Calculated properties

| crystal | symmetry | functional | plasma frequency [eV] | rms Fermi velocity [×10⁵ m/s] | resistivity times mean free path [×10⁻¹⁶ Ω m²] | lowest plasma frequency [eV] | highest plasma frequency [eV] | resistivity times mean free path along best axis [×10⁻¹⁶ Ω m²] |
|---|---|---|---|---|---|---|---|---|
| ZrTaNb4 | C2/m | DFT-r2SCAN | 6.10 | 4.12 | 5.86 | 5.17 | 6.81 | 4.64 |
| CuMgSi | Imm2, orthorhombic | DFT-r2SCAN | 5.64 | 9.42 | 15.3 | 5.20 | 6.35 | 11.8 |
| Ru2Y2La | P4/mbm, tetragonal | DFT-r2SCAN | 3.14 | 4.32 | 22.7 | 2.66 | 3.93 | 15.3 |
| Pt3NiB | R-3m, rhombohedral | DFT-r2SCAN | 3.57 | 4.95 | 21.2 | 3.39 | 3.91 | 18.6 |
| La6SbO12 | R-3 | DFT-r2SCAN | 0.66 | 0.62 | 78.0 | 0.49 | 0.73 | 65.3 |
| CoPd2Te6 | C2/m | r2SCAN+rVV10 | 3.84 | 6.17 | 23.5 | 3.13 | 4.20 | 20.2 |
| W2Ru3Os3 | Pm | DFT-r2SCAN | 5.49 | 4.27 | 7.50 | 4.66 | 6.81 | 4.93 |
| PtTaSi | P-62m, hexagonal | DFT-r2SCAN | 2.53 | 2.64 | 24.7 | 2.33 | 2.87 | 21.0 |
| Hf4Ni3As8 | P-4m2 | DFT-r2SCAN | 4.19 | 6.63 | 20.4 | 1.86 | 4.96 | 14.9 |
| Zr3NiIr2Zn2Ga | Amm2 | DFT-r2SCAN | 3.32 | 3.34 | 17.2 | 2.49 | 4.52 | 10.5 |
| Ga2ScBa | P4/mmm, tetragonal | DFT-r2SCAN | 4.52 | 5.37 | 14.2 | 3.13 | 5.08 | 11.4 |
| Ir2Y2La3 | C2/m, monoclinic | DFT-r2SCAN | 2.81 | 3.22 | 21.6 | 2.35 | 3.24 | 16.2 |
| GaPt2SrSi | P4/nmm, tetragonal | DFT-r2SCAN | 4.71 | 5.41 | 12.7 | 3.38 | 5.25 | 10.2 |
| Fe2NbTi | P4/mmm, tetragonal | DFT-r2SCAN | 5.01 | 3.83 | 8.42 | 4.94 | 5.04 | 8.36 |
| GaIn4Y5 | P4/mmm, tetragonal | DFT-r2SCAN | 3.44 | 5.14 | 25.8 | 2.71 | 3.75 | 22.0 |
| ZnAu8Ag2 | C2/m, monoclinic | DFT-r2SCAN | 7.49 | 12.0 | 10.9 | 7.06 | 7.79 | 10.1 |
| Y6C2Se2S | C2/m, monoclinic | DFT-r2SCAN | 2.93 | 4.92 | 29.2 | 2.21 | 3.39 | 22.2 |
| Y4SnC2Bi | P-6m2, hexagonal | DFT-r2SCAN | 4.18 | 6.04 | 22.3 | 0.71 | 5.09 | 15.4 |
| CaAgSn2 | Cmcm | DFT-r2SCAN | 4.79 | 9.13 | 20.4 | 2.36 | 5.92 | 13.6 |
| YFe3Ga2 | P6/mmm | DFT-r2SCAN | 3.94 | 4.14 | 16.8 | 2.81 | 5.55 | 10.6 |
| Au2Pd5Mg | Pbam, orthorhombic | DFT-r2SCAN | 4.20 | 3.97 | 13.5 | 4.08 | 4.41 | 11.7 |
| SnSc4C2Te | P-6m2, hexagonal | DFT-r2SCAN | 3.78 | 4.60 | 20.8 | 0.62 | 4.61 | 14.3 |
| SnGaCu | R-3m, rhombohedral | DFT-r2SCAN | 7.76 | 11.5 | 9.90 | 7.63 | 8.00 | 9.49 |
| MgGa2P2 | P63/mmc | DFT-r2SCAN | 1.54 | 5.78 | 122 | 1.31 | 1.92 | 81.5 |
| Ga3Y2Ge2 | C2/m, monoclinic | DFT-r2SCAN | 4.49 | 7.56 | 19.5 | 4.13 | 4.90 | 17.3 |
| CuAu3ZnGa | P21/m | DFT-r2SCAN | 6.22 | 9.96 | 13.3 | 6.05 | 6.44 | 12.8 |
| InCa3 | P6_3/mmc, hexagonal | DFT-r2SCAN | 1.53 | 3.09 | 68.6 | 1.52 | 1.53 | 67.7 |
| Ga2Ni2La | P4/nmm, tetragonal | DFT-r2SCAN | 4.02 | 4.07 | 13.0 | 2.66 | 4.55 | 10.3 |
| RhZrB4 | Pbam, orthorhombic | DFT-r2SCAN | 3.09 | 3.33 | 19.3 | 2.59 | 3.35 | 15.5 |
| FeRu6Ga5 | Cmmm | DFT-r2SCAN | 3.82 | 3.05 | 11.8 | 3.31 | 4.38 | 9.10 |
| Pd4AgAu | Cmmm | DFT-r2SCAN | 5.15 | 4.04 | 9.54 | 4.78 | 5.34 | 8.53 |
| Au2MgCa8 | C2/m, monoclinic | DFT-r2SCAN | 2.58 | 3.56 | 28.7 | 2.32 | 2.73 | 26.6 |